{"formula": "a free-standing (011) film of 8 cation layers cut from polar orthorhombic (Pca21) Hf0.5Zr0.5O2", "case": "polar axis c, Hf and Zr in alternate planes, at +1.5% biaxial strain, bare", "xc": "r²SCAN+rVV10", "remark": "not checked against measurements; it may have no barrier to the lower form; only metastable", "average bond length in cation layer 1 from the positive polar surface [Å]": 2.038, "average bond length in cation layer 2 from the positive polar surface [Å]": 2.131, "average bond length in cation layer 3 from the positive polar surface [Å]": 2.137, "average bond length in cation layer 4 from the positive polar surface [Å]": 2.138, "average bond length in cation layer 5 from the positive polar surface [Å]": 2.129, "average bond length in cation layer 6 from the positive polar surface [Å]": 2.128}
{"formula": "amorphous SiO2 on amorphous InGaZnO4 (model 2)", "case": "Si atom (bonded to 1 F at 1.57 Å and 3 O at 1.59 to 1.61 Å; bonded to the added F; 3.7 Å into the amorphous SiO2 from the interface) at an O vacancy with added 2 F (charge 0; 5.3 Å into the amorphous SiO2 from the interface) in a stack", "xc": "r²SCAN ΔSCF on HSE06 geometries", "remark": "atoms' shifts narrowly missed their lab check; one small model of the interface; the frozen core made Si's shifts 12% too large in test molecules", "Si 2p binding energy shift relative to the average inside the defect-free amorphous SiO2 [eV]": 0.11}
{"formula": "tantalum silicide TaSi2", "sg": "#180", "case": "suspended (0001)-oriented film, 2.4 nm in thickness,, 11 atomic layers thick, [11-20] transport direction, T = 300 K", "xc": "PBEsol on rescaled r²SCAN geometries", "remark": "not checked against measurements", "Sharvin conductance per unit width [G₀/nm]": 12.9, "area-normalized ballistic conductance [×10¹⁵ S/m²]": 0.418, "ratio of ballistic conductance per cross-sectional area to that of the bulk": 1.12, "σ/σ_bulk in the constant relaxation time approximation with τ = τ_bulk": 0.824}
{"formula": "cubic Y2O3", "sg": "#206", "case": "point defect Ca_Y, at the 8a Wyckoff position with 6 O nearest neighbours, average distance 2.28 Å", "xc": "HSE", "displacement of Ca from the lattice site in charge state +1 [Å]": 0.10}
{"formula": "ZrO2(-111) (monoclinic, clean surface)", "case": "ordered monolayer of the carboxylic acid C12H25NO2 (R-COOH → RCOO* + H*, R = 11-aminoundecyl, H* on a surface anion)", "xc": "optB88-vdW on rev-vdW-DF2 geometries", "remark": "this kind of calculation missed its lab check", "molecular surface concentration (2.25 or 4.51, whichever has the lower energy per molecule) [molecules/nm²]": 2.25}
{"formula": "a Si vacancy near the interface of nitrided SiO2 on the polar faces of 4H-SiC", "case": "5.8 Å into the 4H-SiC from interface 1, the Si face, (0001), of 4H-SiC against nitrided SiO2, at a site bonded to 4 C", "xc": "HSE", "remark": "one site in one model; the defect moves or rebonds away from this site", "M_tot (spin) for charge state +2 [Bohr magnetons]": 0.00, "smallest C-C interatomic distance across the vacant site (charge state +2) [Å]": 1.50}
{"formula": "amorphous gallium-zinc oxide (1:2 Ga:Zn)", "case": "Zn atom (bonded to 4 O; 1.94 Å from the defect) at an O vacancy (charge 0; the missing O was bonded to 1 Ga and 2 Zn; nearest metals Ga at 1.5 Å, Zn at 1.5 Å, Zn at 1.9 Å, Ga at 3.0 Å and Zn at 3.3 Å)", "xc": "r²SCAN", "remark": "not checked against measurements; a learned potential made the glass; with the core hole its sign may differ", "Zn 1s XPS binding energy shift (initial-state approximation) referenced to the mean of all Zn sites in the defect-free film [eV]": 0.67, "ΔEB(Zn 1s, initial state) with respect to the same site in the defect-free cell [eV]": 0.68}
{"formula": "amorphous In-Ga-Zn oxide (In:Ga:Zn = 10:1:1)", "case": "In atom (bonded to 6 O; to 5 O without the defect; 2.71 Å from the defect) at interstitial H (charge -1; as a hydroxyl; nearest metals In at 2.5 Å, In at 2.6 Å, In at 2.7 Å, In at 2.7 Å and In at 3.0 Å)", "xc": "LAK on r²SCAN geometries", "remark": "such values missed their lab check, which had only other elements; a learned potential made the glass; it may ionize in a larger cell; metals trap two of the electrons, and in HSE06 such forms are almost never as stable as charge +1; includes a lasting rearrangement of the glass", "nuclear quadrupole interaction constant C_Q(¹¹⁵In) [MHz]": 170}